Ca2PaP3 (space group C2/m) was studied in r2SCAN, where its mean Bader basin volume (Ca) equals 13.9 Å³, its mean Bader basin volume (Pa) equals 20.2 Å³ and its mean Bader basin volume (P) equals 32.4 Å³.

Within r2SCAN, Bi2B8O15 (space group P-1) is found to have a mean Bader basin volume (Bi) of 20.6 Å³, a mean Bader basin volume (B) of 1.5 Å³ and a mean Bader basin volume (O) of 15.7 Å³.

Within r2SCAN, Y2In3 (space group Cmce) is found to have a mean Bader basin volume (Y) of 19.4 Å³ and a mean Bader basin volume (In) of 31.9 Å³.

MnSiS4 (space group C2/m) was studied in r²SCAN+rVV10, where its mean Bader basin volume (Mn) equals 8.9 Å³, its mean Bader basin volume (Si) equals 5.3 Å³ and its mean Bader basin volume (S) equals 23.9 Å³.

RaSr2O3 (space group P-3m1) was studied in r2SCAN, where its mean Bader basin volume (Ra) equals 26.6 Å³, its mean Bader basin volume (Sr) equals 17.6 Å³ and its mean Bader basin volume (O) equals 17.7 Å³.

Within r²SCAN+rVV10, PuBr2Cl5 (space group C2/m) is found to have a mean Bader basin volume (Pu) of 17.0 Å³, a mean Bader basin volume (Br) of 35.9 Å³ and a mean Bader basin volume (Cl) of 32.6 Å³.

AgAu5Si (space group P4/mmm) was studied in r2SCAN, where its mean Bader basin volume (Ag) equals 15.5 Å³, its mean Bader basin volume (Au) equals 19.4 Å³ and its mean Bader basin volume (Si) equals 10.3 Å³.

Within r2SCAN, LaMg3 (space group Fm-3m) is found to have a mean Bader basin volume (La) of 31.6 Å³ and a mean Bader basin volume (Mg) of 24.6 Å³.

Mg4IrPd3 (space group P4/mmm) was studied in r2SCAN, where its mean Bader basin volume (Mg) equals 5.3 Å³, its mean Bader basin volume (Ir) equals 26.7 Å³ and its mean Bader basin volume (Pd) equals 25.1 Å³.

Within r2SCAN, Rh5AuZn6 (space group Immm) is found to have a mean Bader basin volume (Rh) of 16.3 Å³, a mean Bader basin volume (Au) of 18.3 Å³ and a mean Bader basin volume (Zn) of 10.5 Å³.

Within r²SCAN+rVV10, Sn5GeSe6 (space group C2/m) is found to have a mean Bader basin volume (Sn) of 23.3 Å³, a mean Bader basin volume (Ge) of 19.3 Å³ and a mean Bader basin volume (Se) of 29.4 Å³.

Ca2Ag2Zn (space group P4/mbm) was studied in r2SCAN, where its mean Bader basin volume (Ca) equals 15.2 Å³, its mean Bader basin volume (Ag) equals 30.9 Å³ and its mean Bader basin volume (Zn) equals 28.2 Å³.

Ba2Cu4InGe3 (space group P-4m2) was studied in r2SCAN, where its mean Bader basin volume (Ba) equals 24.8 Å³, its mean Bader basin volume (Cu) equals 16.9 Å³, its mean Bader basin volume (In) equals 22.4 Å³ and its mean Bader basin volume (Ge) equals 22.7 Å³.

Mg2Pd9Sn (space group P4/mmm) was studied in r2SCAN, where its mean Bader basin volume (Mg) equals 5.4 Å³, its mean Bader basin volume (Pd) equals 17.8 Å³ and its mean Bader basin volume (Sn) equals 15.2 Å³.

K2LiMn(CO3)(PO4) (space group P21/m) was studied in r²SCAN+U, where its mean Bader basin volume (K) equals 18.1 Å³, its mean Bader basin volume (Li) equals 4.2 Å³, its mean Bader basin volume (Mn) equals 11.3 Å³, its mean Bader basin volume (C) equals 3.7 Å³, its mean Bader basin volume (P) equals 2.9 Å³ and its mean Bader basin volume (O) equals 17.2 Å³.

Ba3RhIn3 (space group C2/m) was studied in r2SCAN, where its mean Bader basin volume (Ba) equals 32.2 Å³, its mean Bader basin volume (Rh) equals 28.8 Å³ and its mean Bader basin volume (In) equals 38.9 Å³.